Within r2SCAN on HSE06 geometries, Al on Hf's site next to Y on Hf's site in monoclinic HfO2 [P21/c] (charge -1, spin 1/2, about C1 symmetry, nucleus: Hf with 7 O at 2.02 to 2.31 Å, 2.14 Å from the atom with the most spin) (remark: this charge is never the stable one; the isotropic part lacks core polarization) is found to have a ¹⁷⁷Hf isotropic hyperfine parameter a<sub>iso</sub> of -20.4 MHz and a dipolar ¹⁷⁷Hf hyperfine coupling constant T (A∥ = a<sub>iso</sub> + 2T) of 0.88 MHz.
A nearest-neighbor N<sub>O</sub>–N<sub>O</sub> pair in ordered Hf<sub>0.5</sub>Zr<sub>0.5</sub>O<sub>2</sub> [Pc] (polar orthorhombic phase, Hf and Zr in alternate (001) planes, charge -1, spin 1/2, on the O site with 2 Hf and 1 Zr at a mean 2.11 Å and the O site with 2 Hf and 2 Zr at a mean 2.19 Å, about C1 symmetry, nucleus: Hf with 6 O at 2.04 to 2.25 Å and 1 N at 2.17 Å, 2.17 Å from the atom with the most spin) was studied in HSE06 (remark: this charge is never the stable one; the isotropic part lacks core polarization), where its ¹⁷⁷Hf isotropic hyperfine parameter a<sub>iso</sub> equals -18.6 MHz and its dipolar ¹⁷⁷Hf hyperfine coupling constant T (A∥ = a<sub>iso</sub> + 2T) equals -0.65 MHz.